At the one-shot HSE06 on r2SCAN+rVV10 orbitals and geometries level, a free-standing (110) film of 8 cation layers cut from monoclinic (P21/c) ZrO2 (2×1 cell, bare) (remark: this method missed its lab check; the k-mesh can miss a band edge) shows an ionization energy from the bulk VBM averaged over both surfaces of 6.81 eV.
According to r2SCAN+rVV10, the reaction O-H* + HfI4 → O-HfI3* + HI (first ligand exchange) on hydroxylated m-HfO2(-111), OH_t = 2.3 nm⁻² and OH_br = 2.3 nm⁻² (t = terminal, br = bridging) (in-plane supercell area 1.31 nm²) has a length of the newly formed Hf-O bond in the product of 1.95 angstrom.
According to RPBE, Heusler Rh2CuSn [Fm-3m] (remark: not checked against measurements) has a Drude plasma frequency squared, (ħω_p,D)² of 22.5 eV².
At the rev-vdW-DF2//r2SCAN+rVV10 level, the etch step (*Si)2(*SiH)SiCl + Cl(g) → Si-Cl-Si, with the radical bridging the two atoms whose bond has parted (Cl• breaking the Si-Si dimer bond) on Si(100)(2×1)-H, one H atop each dimer atom (1.18 nm² slab cell) (remark: not checked against measurements; its electronic state is in doubt; without the halogen atom's spin-orbit coupling) shows a product energy with respect to the separated reactants of -1.70 eV.
At the BEEF-vdW on rev-vdW-DF2 geometries level, an ordered monolayer of the alcohol C8H18O (R-OH → RO* + H*, R = octyl, H* on a surface anion) on clean Cu2O(111) surface (packing density 4.84 molecules/nm², 3 per supercell) (remark: not checked against measurements; a non-stoichiometric surface may be more stable; not every molecule is bonded to the surface; protons moved, so the layer isn't quite the equation's product; includes a rearrangement of the surface) shows a ΔE_rxn per molecule (vs uncoated surface + gas, negative if favourable) of -1.29 eV.
At the harmonic transition-state theory on optB88-vdW//rev-vdW-DF2 level, the reaction RhCl(PF3)2* → RhCl(PF3)* + PF3* on Rh(111) precovered with 6.4 Cl per nm² (1.57 nm² cell) (remark: the same calculation in rev-vdW-DF2 missed its lab check on clean surfaces' barriers; the saddle has no imaginary mode on a rigid slab; any barrier to entering the layer is left out; the saddle is mainly another motion than the bond's breaking; may be too fast, as any rise to the separated fragments isn't counted) shows a log10 of the reactive uptake coefficient at 300 °C, excluding site blocking by the layer of 0.0.
At the HSE06 level, Ir on Si's site in β-Si3N4 [P63/m] (net spin 1 μB at charge -2 and 0 μB at charge -3, in a metastable form at charge -2) (remark: the spin is unsure; one vibration describes it poorly; such barriers missed their lab check, and real ones can be far lower) shows a height of the crossing point above the initial-state minimum in the configuration coordinate diagram, electron capture at q = -2 of 0.20 eV, a ΔEb for e⁻ capture (Marcus), initial charge state -2 of 0.02 eV and a Marcus barrier for hole capture in charge state -3 of 1.74 eV.
According to PBEsol, tetragonal (P42/nmc) ZrO2 with Ce on 6.25% of the cation sites, the dopants occupying adjacent cation planes in turn, normal to the c axis of the polar phase (variable-cell relaxation to zero stress, Zr30Ce2O64 supercell) (remark: the same calculation in r2SCAN+rVV10 missed its lab check) has an energy relative to the polar orthorhombic Pca2_1 phase of 12.0 meV per formula unit.